Task: estimate the TASK on r2SCAN geometries result for P6_3mc InN with a substitutional Sn_In concentration of 8.9×10²⁰ cm⁻³ (2.78% of In sites) (neutral dopants on a regular lattice, r2SCAN cell of the dopant-free crystal, SOC off) (remark: the same calculation in HSE06 missed its lab check).
Answer: theoretical Eg(charged) − Eg(neutral) for the undoped host with as many extra electrons in jellium -0.047 eV, optical gap widening in a charged cell of the undoped host with as many extra electrons and a uniform positive background 1.662 eV, m*e,opt of the undoped host at matched carrier density with jellium compensation 0.391 m₀ and Drude plasma frequency of the pristine host with the same electron concentration and a uniform compensating background 1.77 eV

Q: What does LAK on r2SCAN geometries give for P6_3mc ZnO with a substitutional Ta_Zn concentration of 5.9×10²⁰ cm⁻³ (1.39% of Zn sites) (periodic dopant array, charge state q = 0, cell fixed to the undoped r2SCAN lattice, local symmetry 3m, no SOC) (remark: the same calculation in HSE06 missed its lab check; another form is close in energy, and other methods may prefer it)?
A: The theoretical Eg(charged) − Eg(neutral) for the undoped host with as many extra electrons in jellium is -0.004 eV, the optical gap widening in a charged cell of the undoped host with as many extra electrons and a uniform positive background is 0.920 eV, the m*e,opt of the undoped host at matched carrier density with jellium compensation is 0.398 m₀ and the Drude plasma frequency of the pristine host with the same electron concentration and a uniform compensating background is 1.43 eV.

Task: estimate the LAK on r2SCAN+rVV10 geometries result for P-3m1 HfS₂ doped with 6.2×10^20 cm^-3 Cl on S sites (2.08% substitution) (layered bulk, neutral dopants in a periodic supercell, undoped r2SCAN+rVV10 lattice parameters, without SOC) (remark: the same calculation in HSE06 missed its lab check).
Answer: theoretical Eg(charged) − Eg(neutral) for the undoped host with as many extra electrons in jellium 0.013 eV, m*e,opt of the undoped host at matched carrier density with jellium compensation 0.730 m₀ and Drude plasma frequency of the pristine host with the same electron concentration and a uniform compensating background 1.08 eV

Q: What does LAK on r2SCAN geometries give for anatase TiO₂ (I41/amd) doped with Ta on 3.12% of the Ti sites (9.1×10²⁰ cm⁻³) (neutral dopants on a regular lattice, r2SCAN cell of the dopant-free crystal, SOC off) (remark: the same calculation in HSE06 missed its lab check)?
A: The theoretical Eg(charged) − Eg(neutral) for the undoped host with as many extra electrons in jellium is 0.041 eV, the m*e,opt of the undoped host at matched carrier density with jellium compensation is 0.906 m₀ and the Drude plasma frequency of the pristine host with the same electron concentration and a uniform compensating background is 1.18 eV.

Task: estimate the r2SCAN result for SiGe (F-43m) with Zn on 3.12% of the Si sites (7.3×10²⁰ cm⁻³) (ordered alloy, periodic array of neutral dopants, at the undoped r2SCAN lattice, no spin-orbit coupling) (remark: the same calculation in HSE06 missed its lab check).
Answer: theoretical host band gap change from the same number of free holes alone (jellium countercharge, no dopant atoms) 0.032 eV, hole optical mass in the jellium-doped pure host at equal carrier density 0.349 m₀ and bare plasma frequency ωp of the pristine host at equal hole density in a uniform neutralising background 2.41 eV

Task: estimate the LAK on r2SCAN geometries result for P6_3mc ZnO with a substitutional Lu_Zn concentration of 5.9×10²⁰ cm⁻³ (1.39% of Zn sites) (neutral dopants on a regular lattice, r2SCAN cell of the dopant-free crystal, SOC off) (remark: the same calculation in HSE06 missed its lab check).
Answer: theoretical Eg(charged) − Eg(neutral) for the undoped host with as many extra electrons in jellium -0.004 eV, optical gap widening in a charged cell of the undoped host with as many extra electrons and a uniform positive background 0.920 eV, m*e,opt of the undoped host at matched carrier density with jellium compensation 0.398 m₀ and Drude plasma frequency of the pristine host with the same electron concentration and a uniform compensating background 1.43 eV

Q: What does r2SCAN give for InGaZnO₄:W (R3m) at a doping concentration of 7.7×10²⁰ cm⁻³ (6.25% of Zn replaced) (Ga–Zn layer-segregated crystal, periodically repeated neutral dopant, fixed undoped r2SCAN cell, 3m-symmetric site, no spin–orbit coupling) (remark: the same calculation in HSE06 missed its lab check)?
A: The theoretical Eg(charged) − Eg(neutral) for the undoped host with as many extra electrons in jellium is 0.000 eV, the optical gap widening in a charged cell of the undoped host with as many extra electrons and a uniform positive background is 1.447 eV, the m*e,opt of the undoped host at matched carrier density with jellium compensation is 0.497 m₀ and the Drude plasma frequency of the pristine host with the same electron concentration and a uniform compensating background is 2.06 eV.

Task: estimate the LAK on r2SCAN geometries result for Ge-doped GaSb (F-43m, 2.7×10²⁰ cm⁻³, 1.56% of Sb sites substituted) (neutral dopants in a periodic supercell, lattice constants fixed at the undoped r2SCAN+rVV10 values, without SOC) (remark: the same calculation in HSE06 missed its lab check).
Answer: theoretical host band gap change from the same number of free holes alone (jellium countercharge, no dopant atoms) -0.003 eV, blue shift of the absorption edge of the undoped host at the same hole concentration in jellium 0.317 eV, hole optical mass in the jellium-doped pure host at equal carrier density 0.311 m₀ and bare plasma frequency ωp of the pristine host at equal hole density in a uniform neutralising background 1.10 eV

Task: estimate the TASK on r2SCAN geometries result for Sb-substituted 4H-SiC (P63mc, dopant concentration 3.8×10²⁰ cm⁻³, 0.781% of C positions) (uncharged dopants in a regular array, each on a hexagonal site next to 4 silicon atoms, r2SCAN lattice as before doping, 3m symmetry at the dopant, SOC ignored) (remark: the same calculation in HSE06 missed its lab check; another form is close in energy, and other methods may prefer it).
Answer: theoretical Eg(charged) − Eg(neutral) for the undoped host with as many extra electrons in jellium -0.010 eV, m*e,opt of the undoped host at matched carrier density with jellium compensation 0.390 m₀ and Drude plasma frequency of the pristine host with the same electron concentration and a uniform compensating background 1.16 eV

Task: estimate the LAK on r2SCAN geometries result for ZnO (P63mc) with V on 2.78% of the Zn sites (1.2×10²¹ cm⁻³) (periodic array of neutral dopants, at the undoped r2SCAN lattice, no spin-orbit coupling) (remark: the same calculation in HSE06 missed its lab check).
Answer: theoretical Eg(charged) − Eg(neutral) for the undoped host with as many extra electrons in jellium -0.009 eV, optical gap widening in a charged cell of the undoped host with as many extra electrons and a uniform positive background 1.313 eV, m*e,opt of the undoped host at matched carrier density with jellium compensation 0.469 m₀ and Drude plasma frequency of the pristine host with the same electron concentration and a uniform compensating background 1.86 eV

Task: estimate the LAK on r2SCAN+rVV10 geometries result for MoS₂ (2H polytype, P63/mmc) containing 5.8×10²⁰ Nb atoms per cm³ on 3.12% of its Mo lattice sites (layered bulk, neutral dopants in a periodic supercell, undoped r2SCAN+rVV10 lattice parameters, without SOC) (remark: the same calculation in HSE06 missed its lab check).
Answer: theoretical host band gap change from the same number of free holes alone (jellium countercharge, no dopant atoms) 0.003 eV, hole optical mass in the jellium-doped pure host at equal carrier density 0.838 m₀ and bare plasma frequency ωp of the pristine host at equal hole density in a uniform neutralising background 0.974 eV

Q: What does r2SCAN give for Sb-doped ZnTe (F-43m, 2.8×10²⁰ cm⁻³, 1.56% of Te sites substituted) (neutral dopants in a periodic supercell, lattice constants fixed at the undoped r2SCAN+rVV10 values, without SOC) (remark: the same calculation in HSE06 missed its lab check)?
A: The theoretical host band gap change from the same number of free holes alone (jellium countercharge, no dopant atoms) is 0.005 eV, the blue shift of the absorption edge of the undoped host at the same hole concentration in jellium is 0.203 eV, the hole optical mass in the jellium-doped pure host at equal carrier density is 0.510 m₀ and the bare plasma frequency ωp of the pristine host at equal hole density in a uniform neutralising background is 0.867 eV.

Task: estimate the r2SCAN result for P6_3mc ZnO with a substitutional Bi_Zn concentration of 5.9×10²⁰ cm⁻³ (1.39% of Zn sites) (neutral dopants on a regular lattice, r2SCAN cell of the dopant-free crystal, SOC off) (remark: the same calculation in HSE06 missed its lab check).
Answer: theoretical Eg(charged) − Eg(neutral) for the undoped host with as many extra electrons in jellium -0.012 eV, optical gap widening in a charged cell of the undoped host with as many extra electrons and a uniform positive background 0.947 eV, m*e,opt of the undoped host at matched carrier density with jellium compensation 0.395 m₀ and Drude plasma frequency of the pristine host with the same electron concentration and a uniform compensating background 1.43 eV

Q: What does r2SCAN give for Mg-doped Ge (Fd-3m, 6.8×10²⁰ cm⁻³, 1.56 at.% substitutional Mg) (neutral dopants in a periodic supercell, undoped r2SCAN lattice parameters, without SOC, CBM taken at L) (remark: the same calculation in HSE06 missed its lab check; the band edge that is followed isn't the host's outermost in this method)?
A: The theoretical host band gap change from the same number of free holes alone (jellium countercharge, no dopant atoms) is 0.015 eV.

Task: estimate the TASK on r2SCAN geometries result for I-doped CdTe (F-43m, 4.5×10²⁰ cm⁻³, 3.12% of Te sites substituted) (neutral dopants in a periodic supercell, lattice constants fixed at the undoped r2SCAN+rVV10 values, without SOC) (remark: the same calculation in HSE06 missed its lab check).
Answer: theoretical Eg(charged) − Eg(neutral) for the undoped host with as many extra electrons in jellium -0.032 eV

Q: What does LAK on r2SCAN geometries give for Ge-doped GaSb (F-43m, 5.5×10²⁰ cm⁻³, 3.12% of Sb sites substituted) (neutral dopants in a periodic supercell, lattice constants fixed at the undoped r2SCAN+rVV10 values, without SOC) (remark: the same calculation in HSE06 missed its lab check)?
A: The theoretical host band gap change from the same number of free holes alone (jellium countercharge, no dopant atoms) is -0.005 eV, the blue shift of the absorption edge of the undoped host at the same hole concentration in jellium is 0.466 eV, the hole optical mass in the jellium-doped pure host at equal carrier density is 0.326 m₀ and the bare plasma frequency ωp of the pristine host at equal hole density in a uniform neutralising background is 1.52 eV.